{"compound": "IrNb5", "space_group": "Cmmm", "system": "193Ir Mössbauer spectrum", "method": "r2SCAN", "isomer shift against Ir metal (Ir) [mm/s]": 1.49}
{"compound": "AgBi2Se4", "space_group": "C2/m", "method": "r²SCAN+rVV10", "resistivity times mean free path along worst axis [×10⁻¹⁶ Ω m²]": 42.5}
{"compound": "Au6PdCr", "space_group": "P4/mmm", "method": "r2SCAN", "states at the Fermi level [per eV per atom]": 0.33}
{"compound": "Pt6FeV", "space_group": "P4/mmm", "method": "r2SCAN", "sizes of spin moments (with spin-orbit coupling, V) [μB]": 1.51, "sizes of spin moments (with spin-orbit coupling, Fe) [μB]": 3.59, "net spin moment (with spin-orbit coupling) [μB per formula unit]": 6.26}
{"compound": "HoPtSb", "space_group": "F-43m", "method": "r2SCAN", "bulk over shear modulus": 2.03, "longitudinal sound speed [km/s]": 4.03, "transverse sound speed [km/s]": 2.20, "mean sound speed [km/s]": 2.45, "Debye temperature [K]": 255, "minimum lattice thermal conductivity [W/(m K)]": 0.57}
{"compound": "Ga2Cu4Ca3", "space_group": "C2/m", "method": "r2SCAN", "electrons per atom (filled shells, Cu 3d)": 9.8, "band centre from the Fermi level (filled shells, Cu 3d) [eV]": -3.17, "electrons per atom (filled shells, Ga 4s)": 1.5, "band centre from the Fermi level (filled shells, Ga 4s) [eV]": -6.45, "electrons per atom (filled shells, Ga 4p)": 3.3, "band centre from the Fermi level (filled shells, Ga 4p) [eV]": -2.29}
{"compound": "PdNiCaP2", "space_group": "I-4m2", "method": "r2SCAN", "states at the Fermi level per eV per atom of its element (Ca 3d)": 0.22, "states at the Fermi level per eV per atom of its element (Ni 3d)": 0.71, "states at the Fermi level per eV per atom of its element (Pd 4d)": 0.29, "states at the Fermi level per eV per atom of its element (P 3p)": 0.31}
{"compound": "Y4SbTe3", "space_group": "I4/mmm", "method": "r²SCAN+rVV10", "states at the Fermi level per eV per atom of its element (Y 4d)": 0.82, "states at the Fermi level per eV per atom of its element (Sb 5s)": 0.005, "states at the Fermi level per eV per atom of its element (Sb 5p)": 0.095, "states at the Fermi level per eV per atom of its element (Te 5s)": 0.007, "states at the Fermi level per eV per atom of its element (Te 5p)": 0.075}
{"compound": "GaMg2Ba2", "space_group": "C2/c", "method": "r2SCAN", "interband ε2 (3 eV)": 9.2, "interband ε2 (5 eV)": 2.7}
{"compound": "LiAg2(BF4)F2", "space_group": "P1", "method": "r²SCAN shifted to the HSE06 gap", "refractive index at 589 nm (nearly perpendicular to the ab plane)": 1.54, "refractive index at 589 nm (at 26° from b)": 1.59, "refractive index at 589 nm (at 24° from a)": 1.60}
{"compound": "CH4Co2O7P2", "space_group": "C2/c", "method": "r²SCAN+rVV10", "mean Bader charge (Co) [e]": 1.45, "mean Bader charge (H) [e]": 0.36, "mean Bader charge (C) [e]": -1.34, "mean Bader charge (P) [e]": 3.68, "mean Bader charge (O) [e]": -1.48}
{"compound": "Zn4ZrHf5", "space_group": "P4/mmm", "method": "r2SCAN", "mean interband ε2 from 800 to 2500 nm": 35}
{"compound": "Bi4Cu3Sc3", "space_group": "I-43d", "method": "r2SCAN", "energy above hull [meV/atom]": 132, "cohesive energy [eV/atom]": 3.67, "density [g/cm³]": 8.93, "formation energy with spin-orbit coupling [eV/atom]": -0.336}
{"compound": "AuPd2Mg3Gd2La", "space_group": "Amm2", "method": "r2SCAN", "mean Bader charge (La) [e]": 1.27, "mean Bader charge (Gd) [e]": 1.38, "mean Bader charge (Mg) [e]": 1.32, "mean Bader charge (Pd) [e]": -2.41, "mean Bader charge (Au) [e]": -3.17}
{"compound": "Al6CoGe2", "space_group": "P-62m", "method": "r2SCAN", "mean interband ε2 from 800 to 2500 nm": 31}
{"compound": "Li4O3H3Br", "space_group": "P21/m", "method": "HSE06", "calculated least direct gap [eV]": 6.19, "calculated band gap with spin-orbit coupling [eV]": 6.15}
{"compound": "CuPt-ordered In2SbAs", "method": "r²SCAN+rVV10", "bulk modulus [GPa]": 52}
{"compound": "In2Ti5Sc", "space_group": "Amm2", "method": "r2SCAN", "site moments (Sc) [μB]": 0.33}
{"compound": "Nb2TiSe6", "space_group": "C2/m", "method": "r²SCAN+rVV10", "volume [Å³/atom]": 22.0}
{"compound": "Cu2CaSi2", "space_group": "I4/mmm", "method": "r2SCAN", "formation energy [eV/atom]": -0.43}
{"compound": "LaHfNbIr2", "space_group": "I-4m2", "method": "r2SCAN", "reflectance (450 nm) [%]": 44, "reflectance (550 nm) [%]": 53, "reflectance (633 nm) [%]": 53, "reflectance (650 nm) [%]": 53}
{"compound": "AuPd3Ba4", "space_group": "Pmm2", "method": "r2SCAN", "interband ε2 (0.5 eV)": 25, "interband ε2 (0.75 eV)": 15, "interband ε2 (1 eV)": 16, "interband ε2 (1.25 eV)": 15, "interband ε2 (1.5 eV)": 15, "interband ε2 (2 eV)": 12}
{"compound": "In12CuCa4", "space_group": "Im-3m", "method": "r2SCAN", "bulk modulus [GPa]": 47}
{"compound": "Cu9Mg2Sc", "space_group": "R-3m", "method": "r2SCAN", "unscreened plasma energy of free electrons [eV]": 5.47, "least unscreened plasma energy over polarisations [eV]": 4.59, "lowest plasmon [eV]": 10.46, "plasmonic quality −ε1/ε2 at 633 nm": 1.0, "sunlight absorbed by an opaque piece [%]": 23, "daylight through a 10 nm film [%]": 33}
{"compound": "Ba6RhPt", "space_group": "R-3", "method": "r2SCAN", "field gradient Vzz (Ba) [×10²¹ V/m²]": -7.43, "field gradient's asymmetry (Ba)": 0.34, "quadrupole coupling size (Ba) [MHz]": 42.4, "highest NQR line (Ba) [MHz]": 21.6, "field gradient Vzz (Rh) [×10²¹ V/m²]": -0.19, "field gradient's asymmetry (Rh)": 0.00}
{"compound": "RuCoSc6", "space_group": "I4/mmm", "method": "r2SCAN", "formation energy [eV/atom]": -0.23}
{"compound": "Pt5Sc", "space_group": "Cmmm", "method": "r2SCAN", "elastic constant (C11) [GPa]": 299, "elastic constant (C12) [GPa]": 189, "elastic constant (C13) [GPa]": 202, "elastic constant (C22) [GPa]": 316, "elastic constant (C23) [GPa]": 184, "elastic constant (C33) [GPa]": 315}
{"compound": "C9H4FeN2O4", "space_group": "P21/c", "method": "r²SCAN+rVV10", "shear modulus [GPa]": 13.2, "Young's modulus [GPa]": 35.3, "Poisson ratio": 0.33, "density [g/cm³]": 2.23, "hydrostatic bulk modulus [GPa]": 26.0, "universal anisotropy index": 6.9}
{"compound": "NiLa2Se", "space_group": "Cmcm", "method": "r²SCAN+rVV10", "electrons per atom (filled shells, Se 4p)": 4.4, "band centre from the Fermi level (filled shells, Se 4p) [eV]": -4.31}
{"compound": "PbMn3C4O12", "space_group": "R32", "method": "HSE06", "calculated least direct gap [eV]": 5.06, "calculated band gap with spin-orbit coupling [eV]": 4.33}
{"compound": "Mg3Eu2H10", "space_group": "C2/m", "method": "r²SCAN + spin-orbit coupling", "spin magnetisation [T]": 0.99}
{"compound": "Al8Sc3La", "space_group": "P3m1", "method": "r2SCAN", "remark": "metallic, and in good metals electrons carry most of the heat", "electronic thermal conductivity by Wiedemann Franz at 300 K [W/(m K)]": 23, "bulk over shear modulus": 1.37, "longitudinal sound speed [km/s]": 6.87, "transverse sound speed [km/s]": 4.18, "mean sound speed [km/s]": 4.62, "Debye temperature [K]": 514, "minimum lattice thermal conductivity [W/(m K)]": 1.2}